{"formula": "clean (111) surface of platinum", "case": "one impact of a neutral 6.8 eV Xe atom, incident at 30° from the normal, on a line that passes 0.92 Å from Pt at the top and 1.86 Å from Pt at the top, slab at 0 K, at the moment of the greatest force on the projectile", "xc": "r2SCAN+rVV10 on r2SCAN geometries", "remark": "not checked against measurements; one trajectory, not a mean", "potential energy U, with U = 0 for the slab at rest and the projectile infinitely far away [eV]": 3.50}
{"formula": "graphite(0001)", "case": "one impact of a neutral 66 eV Ar atom, incident along the normal, on a line that passes 0.70 Å from C at the top and 0.72 Å from C at the top, slab at 0 K, at the moment of the greatest force on the projectile", "xc": "PBEsol on r2SCAN geometries", "remark": "not checked against measurements; one trajectory, not a mean", "potential energy U, with U = 0 for the slab at rest and the projectile infinitely far away [eV]": 25.31}